Calculated properties

Calculations on Cl⁻ production by DEA to gas-phase NbF<sub>4</sub>Cl with NbF<sub>4</sub> as the neutral fragment with CCSD(T)//ωB97X-D3(BJ) (remark: not checked against measurements) yield a thermochemical threshold energy at 0 K of 0.09 eV. Calculations on the gas-phase dissociative ionization e⁻ + PCl2(hmds) → PCl(hmds) + Cl⁺ + 2 e⁻ (hmds: bis(trimethylsilyl)amido) with ωB97M-V//ωB97X-D3(BJ) (remark: not checked against measurements) yield a thermochemical threshold energy at 0 K of 16.43 eV. With ωB97M-V//ωB97X-D3(BJ), we obtain for the gas-phase ion-pair formation e⁻ + Pd(NH2)(acac) → Pd(NH2)⁺ + acac⁻ + e⁻ (acac: acetylacetonato) (remark: not checked against measurements) a thermochemical threshold energy at 0 K of 7.80 eV. Calculations on the gas-phase ion-pair formation e⁻ + Cr(CO)4(SMe2) → Cr(CO)3(SMe2)⁻ + CO⁺ + e⁻ with ωB97M-V//ωB97X-D3(BJ) (remark: not checked against measurements; the double hybrid and the other functionals disagree) yield a thermochemical threshold energy at 0 K of 14.96 eV. With PBE0-D3(BJ)//ωB97X-D3(BJ), we obtain for the gas-phase electron-impact dissociative ionization Cr(CO)<sub>4</sub>(PF<sub>3</sub>) + e⁻ → PF<sub>3</sub>⁺ + Cr(CO)<sub>4</sub> + 2e⁻ (remark: not checked against measurements) a thermochemical threshold energy at 0 K of 12.81 eV. With PBE0-D3(BJ)//ωB97X-D3(BJ), we obtain for the gas-phase ion-pair formation e⁻ + Ti(MeCp)H3 → TiH3⁺ (rearranged) + MeCp⁻ + e⁻ (remark: not checked against measurements) a thermochemical threshold energy at 0 K of 9.35 eV. Calculations on the gas-phase dissociative ionization e⁻ + IrCp(N2) → Ir(N2)⁺ + Cp + 2 e⁻ with CCSD(T)//ωB97X-D3(BJ) (remark: not checked against measurements; a large triples correction) yield a thermochemical threshold energy at 0 K of 11.87 eV. Calculations on the gas-phase dissociative electron attachment e⁻ + Hf(iPr)(NMe2)3 → Hf(NMe2)3 + iPr⁻ with r2SCAN-D4//ωB97X-D3(BJ) (remark: not checked against measurements) yield a thermochemical threshold energy at 0 K of 3.17 eV. Calculations on the gas-phase dissociative ionization e⁻ + Mn(OH)(hfac) → Mn(OH)⁺ + hfac + 2 e⁻ (hfac: hexafluoroacetylacetonato) with B2GP-PLYP-D3(BJ)//ωB97X-D3(BJ) (remark: not checked against measurements) yield a thermochemical threshold energy at 0 K of 12.34 eV. Calculations on the gas-phase dissociative ionization e⁻ + AlMe2(OCH2CF3) → AlMe2 + OCH2CF3⁺ (rearranged) + 2 e⁻ with CCSD(T)//ωB97X-D3(BJ) (remark: not checked against measurements) yield a thermochemical threshold energy at 0 K of 13.08 eV. Calculations on the gas-phase dissociative electron attachment e⁻ + LaPhCl2 → LaPhCl⁻ (rearranged) + Cl with B2GP-PLYP-D3(BJ)//ωB97X-D3(BJ) (remark: not checked against measurements) yield a thermochemical threshold energy at 0 K of 4.32 eV. With PBE0-D3(BJ)//ωB97X-D3(BJ), we obtain for the gas-phase ion-pair formation e⁻ + Y(iPr)Cl2 → Y(iPr)Cl⁺ + Cl⁻ + e⁻ (remark: not checked against measurements) a thermochemical threshold energy at 0 K of 7.36 eV. Calculations on the gas-phase ion-pair formation e⁻ + Mo(vtms)(CO)5 → Mo(CO)5⁻ + SiMe3(vinyl)⁺ + e⁻ (vtms: vinyltrimethylsilane) with r2SCAN-D4//ωB97X-D3(BJ) (remark: not checked against measurements) yield a thermochemical threshold energy at 0 K of 7.87 eV. With r2SCAN-D4//ωB97X-D3(BJ), we obtain for the gas-phase dissociative electron attachment e⁻ + GeF(hmds) → Ge(hmds)⁻ + F (hmds: bis(trimethylsilyl)amido) (remark: not checked against measurements) a thermochemical threshold energy at 0 K of 4.58 eV. Calculations on the gas-phase dissociative electron attachment e⁻ + MnCp(CO)2(PH3) → MnCp(CO)(PH3)⁻ + CO with r2SCAN-D4//ωB97X-D3(BJ) (remark: not checked against measurements; the double hybrid and the other functionals disagree) yield a thermochemical threshold energy at 0 K of 1.49 eV. With ωB97M-V//ωB97X-D3(BJ), we obtain for the gas-phase dissociative electron attachment e⁻ + PH(NEtMe)2 → PH(NEtMe)⁻ + NEtMe (remark: not checked against measurements) a thermochemical threshold energy at 0 K of 2.11 eV.